Simulation summary

rhombohedral CsNaCl2 (R-3m, rhombohedral) ((0001) in-plane biaxial strain of +3%, no out-of-plane cell relaxation) was studied in GGA-PBE, where its average nearest-neighbor distance ⟨d_NN⟩ equals 3.158 angstrom, its smallest first-neighbour distance of chlorine equals 3.050 angstrom and its longest center-to-vertex distance in the Cl coordination polyhedron equals 3.050 angstrom.
hexagonal Y2CoMnO6 (P-6m2, hexagonal) was studied in GGA-PBE, where its theoretical density equals 5.163 g/cm3, its average nearest-neighbor distance ⟨d_NN⟩ equals 1.981 angstrom, its unit-cell edge length a equals 3.552 angstrom, its lattice constant c equals 11.41 angstrom and its average distance from the Co site to its 5 nearest neighbors equals 1.975 angstrom.
Within GFN1-xTB (tight binding), hexagonal close-packed Ru ([0001], [1-100] shear strain component = +1.12%) (remark: without LO-TO splitting) is found to have a top zone-centre optical mode of 202 1/cm.
rhombohedral Ca3GdAl8 (R3m, rhombohedral) was studied in PBE+U, where its E_f equals -0.37 eV/atom.